## HfZrO4 (Pc), C on O's site next to Mg on Hf's site, polar orthorhombic phase, Hf and Zr in alternate (001) planes, charge +1, spin 1/2, on the O site with 2 Hf and 1 Zr at a mean 2.11 Å, about C1 symmetry, nucleus: Mg with 6 O at 1.95 to 2.31 Å and 1 C at 2.23 Å, part of the defect, 2.23 Å from the atom with the most spin
PBEsol on HSE06 geometries results
remark: this charge is never the stable one
²⁵Mg quadrupolar coupling constant C_Q: -8.26 MHz
site spin magnetisation (Voronoi-cell integration): 0.019 electrons

## MgO (Fm-3m), Au on Mg's site, charge +1, spin 1, about Oh symmetry, nucleus: Mg with 6 O at 2.07 to 2.14 Å, 3.02 Å from the atom with the most spin, mean of 12 alike
HSE06 results
²⁵Mg quadrupolar coupling constant C_Q: 1.72 MHz
electric field gradient asymmetry parameter: 0.85
site spin magnetisation (Voronoi-cell integration): -0.003 electrons
spin-up minus spin-down p occupation in the atom's PAW sphere: -0.001 electrons

## monoclinic ZrO₂, F_O–Mg_Zr complex, charge 0, spin 1/2, on the O site with 3 Zr at a mean 2.09 Å, about C1 symmetry, nucleus: Mg with 1 F at 2.06 Å and 6 O at 2.14 to 2.45 Å, part of the defect, 2.18 Å from the atom with the most spin
r2SCAN on HSE06 geometries results
remark: this charge is never the stable one
²⁵Mg quadrupolar coupling constant C_Q: -4.20 MHz
site spin magnetisation (Voronoi-cell integration): -0.003 electrons

## tetragonal SrTiO₃ (I4/mcm, tetragonal), F_O–Mg_Ti complex, charge 0, spin 1/2, on the O site with 4 Sr and 2 Ti at a mean 2.49 Å, about C1 symmetry, nucleus: Mg with 5 O at 1.99 to 2.04 Å and 1 F at 2.02 Å, part of the defect, 2.04 Å from the atom with the most spin
HSE06 results
remark: this charge is never the stable one; some of the distortion may be the host's own
²⁵Mg quadrupolar coupling constant C_Q: 3.88 MHz
electric field gradient asymmetry parameter: 0.63
site spin magnetisation (Voronoi-cell integration): -0.004 electrons
site-projected net spin of s character (PAW sphere): -0.001 electrons
spin-up minus spin-down p occupation in the atom's PAW sphere: -0.001 electrons
N_d↑ − N_d↓ in the atom's PAW sphere: -0.001 electrons

## wurtzite AlN, Ge_Al–Mg_Al complex, charge -1, spin 1/2, about C1 symmetry, nucleus: Mg with 4 N at 2.02 to 2.06 Å, part of the defect, 3.24 Å from the atom with the most spin
r2SCAN on HSE06 geometries results
remark: this charge is never the stable one
²⁵Mg quadrupolar coupling constant C_Q: 2.87 MHz
site spin magnetisation (Voronoi-cell integration): 0.001 electrons

## alpha-GaN, B_Ga–Mg_Ga complex, charge 0, spin 1/2, about C1 symmetry, nucleus: Mg with 4 N at 2.03 to 2.13 Å, part of the defect, 3.81 Å from the atom with the most spin
PBEsol on HSE06 geometries results
²⁵Mg quadrupolar coupling constant C_Q: 4.46 MHz
site spin magnetisation (Voronoi-cell integration): 0.000 electrons

## c-BN, C_N–Mg_B complex, charge +1, spin 1/2, about C1 symmetry, nucleus: Mg with 3 N at 1.86 to 1.93 Å and 1 C at 1.92 Å, part of the defect, 1.93 Å from the atom with the most spin
r2SCAN on HSE06 geometries results
remark: probably depends on the cell's size
²⁵Mg quadrupolar coupling constant C_Q: 11.8 MHz
site spin magnetisation (Voronoi-cell integration): 0.015 electrons

## beta-Ga₂O₃ (C2/m, monoclinic), Al_Ga–Mg_Ga complex, charge 0, spin 1/2, on the Ga site with 6 O at a mean 2.00 Å and the Ga site with 6 O at a mean 2.00 Å, about C1 symmetry, nucleus: Mg with 6 O at 1.97 to 2.17 Å, part of the defect, 2.17 Å from the atom with the most spin
PBEsol on HSE06 geometries results
²⁵Mg quadrupolar coupling constant C_Q: 5.96 MHz
site spin magnetisation (Voronoi-cell integration): -0.004 electrons